Computed values

| crystal | space group | functional | result |
|---|---|---|---|
| Li2SnGeS4 | I-42m | PBEsol | lowest zone-centre optic mode frequency (negative when imaginary) -64.93 cm-1; mean clamped-ion dielectric constant 9.222; long-wavelength refractive index n∞ averaged over polarisation directions 3.037 |
| Ag2CdSiS4 | Pmn21 | r2SCAN | lowest zone-centre optic mode frequency (negative when imaginary) 31.53 cm-1 |
| cubic MgTaIr2 | Fm-3m | HSE06 | lowest zone-centre optic mode frequency (negative when imaginary) 94.98 cm-1 |
| orthorhombic Pb5S3Se2 | Immm | MACE-MPA-0 (machine-learned potential) | lowest zone-centre optic mode frequency (negative when imaginary) -28.46 cm-1 |